Compound	Case	Method	Remark	log10 of the forward rate constant (s⁻¹) at 25 °C, starting from the adsorbed reactant	log10 of the forward rate constant (s⁻¹) at 250 °C, starting from the adsorbed reactant	log10 of the forward rate constant (s⁻¹) at 600 °C, starting from the adsorbed reactant
amorphous SiO₂ carrying 2.1 O-bound trimethylsilyl groups and 2.1 OH on each square nanometer	etch step (*O)3Si(OH) + HF(g) + NH3(g) → (*O)2SiF(OH) + *OH + NH3(g) (HF breaking the Si-O back bond, with NH3 as the proton's relay), reaction site: Si, initial bonds to O: 1.60, 1.61, 1.62 and 1.65 Å, bond broken: 1.61 Å, cell area: 1.45 nm²	transition-state theory on HSE06-D3(BJ)//r2SCAN+rVV10	r2SCAN+rVV10 missed its lab check on barriers; a lower path may exist; a proton is already shared or passed in the adsorbed state; one patch of a glass that a learned potential made; one site of one small amorphous model; the products lie above the transition state	-15.1	-2.8	3.8